Computed values

formula; case; method; remark; ²⁹Si isotropic hyperfine coupling constant [MHz]; axial component b of the ²⁹Si hyperfine tensor (A∥ = a + 2b) [MHz]
silicon; pair made of a substitutional indium impurity and an iron interstitial, charge +1, spin 2, about Cs symmetry, nucleus: Si with 4 Si at 2.34 to 2.35 Å, 4.83 Å from the atom with the most spin; DD-PBE0 on HSE06 geometries; the isotropic part lacks core polarization; -1.54; -1.35